Computed values

r²SCAN run on CoRbS2 (I-42d, No. 122) finished: mean atomic volume = 24 Å^3/atom
r²SCAN run on NbLi4RbO5 (P-1, No. 2) finished: mean atomic volume = 11 Å^3/atom